Calculated properties

| crystal | symmetry | system | theory | remark | result |
|---|---|---|---|---|---|
| Sr$_2$Ba$_3$Sb$_3$ | P6$_3$/mcm, No. 193 | neutral Ba$_{\mathrm{Sr}}$, 32-atom supercell | r2SCAN+D3(BJ) | - | density of states N(E) averaged over approximately E$_F$ ± 0.4 eV 0.377 states/eV per atom |
| Cu$_2$Pd$_2$Ba$_3$ | C2/m, No. 12 | (010) face, 10.9 Å thin film | vdW-DF2 | - | density of states N(E) averaged over approximately E$_F$ ± 0.2 eV 0.541 states/eV per atom |
| PdBa$_2$PH | P2$_1$/m, No. 11 | (010) face, 8.8 Å thin film | r2SCAN | - | surface energy γ 0.52 J/m2 |
| MnBaF$_4$ | Cmc2$_1$, No. 36 | (010) face, 22.6 Å thin film | r2SCAN | not the ground state | ionisation energy 4.37 eV |
| Ti$_2$NiO$_5$ | Cmcm, No. 63 | (001) face, 9.8 Å thin film | PBEsol+DMFT | - | computed bandgap 2.29 eV |
| Al$_5$CoRh$_4$ | P4/mmm, No. 123 | (110) face, 8.3 Å thin film | r2SCAN | - | surface energy γ 2.10 J/m2 |
| YTe2 | P4/nmm | - | HSE06 | doubtful: it includes the strain energy of another functional's geometry | formation energy from the elements -1.36 eV/atom |
| CdClI | P2$_1$/m, No. 11 | nanosheet, 2L | HSE06+D3 | - | computed bandgap 3.69 eV |
| La4InTe3 | I4/mmm | neutral Te vacancy (site 1 of 2), 32-atom cell, from the pure elements | HSE06 | doubtful: it includes the strain energy of another functional's geometry | defect formation enthalpy ΔH$_f$ 4.53 eV |
| Pb2HgO2Cl2 | C2/m | (110) surface, 7.3 Å film | HSE03 | - | ionisation energy 7.30 eV |
| Si$_4$Sn$_3$Ge | P$\bar{4}$3m, No. 215 | Ga$_{\mathrm{Si}}$, x_Ga = 25% | LAK | - | density of states N(E) averaged over approximately E$_F$ ± 0.4 eV 0.335 states/eV per atom |
| OsBiSe | P21/c | (010) surface, 6.4 Å film | rev-vdW-DF2 | - | ionisation energy 4.61 eV |
| ZnNiPtTi | I$\bar{4}$m2, No. 119 | neutral V$_{\mathrm{Zn}}$, 32-atom supercell | HSEsol | doubtful: the average over energy may be far from the value at the Fermi level itself, and can even change the other way | density of states N(E) averaged over approximately E$_F$ ± 0.4 eV 0.268 states/eV per atom |
| NiYGe$_2$ | Cmcm, No. 63 | (100) face, 6.1 Å thin film | r2SCAN+rVV10 | - | density of states N(E) averaged over approximately E$_F$ ± 0.2 eV 0.822 states/eV per atom |
| Cs$_2$TeI$_4$ | I4/mmm, No. 139 | - | HISS | - | CBM effective mass 0.58 m_e |
| NbRhAu | I4mm | (110) surface, 11.9 Å film | r2SCAN | - | work function φ 4.86 eV |